DFT results

K3Al2GaSb3H3 (Cm) by PBEsol -> vt (polycrystal) 2.205 km/s, elastic Debye temperature θD 248.2 K
RbAg2AuS2 (C2/m), -0.8% biaxial strain in the (010) plane by r2SCAN+rVV10 -> atomic volume 26 A^3/atom